{"compound": "hexagonal SnAlAu2", "space_group": "P-6m2, hexagonal", "method": "DFT (PBEsol)", "lowest optical phonon at the zone centre (negative if imaginary) [cm⁻¹]": 46.61}
{"compound": "24H-cadmium iodide", "system": "ultrathin sheet, 1-layer slab", "method": "PBE0@PBE", "electron affinity [eV]": 3.2}
{"compound": "LuN", "space_group": "Fm-3m", "system": "(001) surface, 14.3 Å film", "method": "hybrid DFT (HSE06)", "electron affinity [eV]": 2.7}
{"compound": "trigonal ordered Mg0.5Zn0.5Se", "space_group": "P3m1, trigonal", "system": "(11-20) slab, d_slab = 8.2 Å", "method": "DFT-LDA", "ionization energy [eV]": 6.2}